He [Im-3m] was studied in G0W0+BSE, where its binding energy of the lowest Q = 0 exciton equals 5.907 eV, its excitation energy of the lowest-lying bright excitonic state equals 21.85 eV and its refractive index at λ = 589 nm from the Bethe–Salpeter equation equals 1.107.

Within HSE06+BSE, RbKH2S2O6 [P1] (+3% uniaxial strain along [001]) is found to have a binding energy of the lowest Q = 0 exciton of 2.308 eV, an excitation energy of the lowest-lying bright excitonic state of 4.328 eV and a refractive index at λ = 589 nm from the Bethe–Salpeter equation of 1.676.

sulfur(VI) oxide [Cmcm] was studied in HSE06+BSE, where its binding energy of the lowest Q = 0 exciton equals 4.344 eV.

Within HSE06+BSE, C4H9NO4Se [Pc] (+1.6% biaxial strain in the (001) plane) is found to have a binding energy of the lowest Q = 0 exciton of 2.752 eV.

Measurements on Kr (solid, Fm-3m) at ambient pressure find an exciton binding energy of 1.5 eV (Frenkel exciton ground state) and a refractive index of 1.346 (at 546.1 nm, solid at the triple point). Within HSE06+BSE, krypton [Im-3m] (at 4 GPa) is found to have a binding energy of the lowest Q = 0 exciton of 0.981 eV, an excitation energy of the lowest-lying bright excitonic state of 8.013 eV and a refractive index at λ = 589 nm from the Bethe–Salpeter equation of 1.681.

C3H12GaN [R3m] (at 8 GPa) was studied in HSE06+BSE, where its binding energy of the lowest Q = 0 exciton equals 1.221 eV, its excitation energy of the lowest-lying bright excitonic state equals 5.673 eV and its refractive index at λ = 589 nm from the Bethe–Salpeter equation equals 1.866.

KrF3 [P21/c] (at 1.5 GPa) was studied in G0W0+BSE, where its binding energy of the lowest Q = 0 exciton equals 3.478 eV, its excitation energy of the lowest-lying bright excitonic state equals 4.896 eV and its refractive index at λ = 589 nm from the Bethe–Salpeter equation equals 1.685.

Within HSE06+BSE, Ca6W2N6O [R-3] is found to have a binding energy of the lowest Q = 0 exciton of 0.444 eV and an excitation energy of the lowest-lying bright excitonic state of 2.095 eV.